{"formula": "hydroxylated wurtzite ZnO(0001) with a bridging OH density of 5.6 × 10¹⁴ cm⁻²", "case": "O atom (in CH4GaO; bonded to H and Ga, and to Zn of the surface) of the adsorbed product of the step O-GaMe2* + H2O → O-GaMe(OH)* + CH4 (earlier: GaMe3 binds at O-H and loses Me as CH4), coverage 0.92 × 10¹⁴ cm⁻²", "xc": "r²SCAN ΔSCF on r²SCAN+rVV10 geometries", "remark": "its lab check passed, but had no case like this; the slab has an unscreened polarization field; the product may have lower forms", "final-state (screening) part of the O 1s shift (relative to the substrate's own line) [eV]": 1.23}